InGaZnO₄ (amorphous, low density, 5.24 g/cm³), O atom (bonded to 1 Ga and 3 Zn; 2.95 Å from the defect) at interstitial H (charge +1; as a hydroxyl; nearest metals Ga at 2.5 Å, Zn at 2.7 Å, In at 2.9 Å, Ga at 3.0 Å and In at 3.0 Å) by DFT-r2SCAN (remark: such values missed their lab check; a learned potential made the glass) -> ¹⁷O quadrupole coupling C_Q (eQV_zz/h) -3.40 MHz, asymmetry parameter η of the electric field gradient tensor 0.55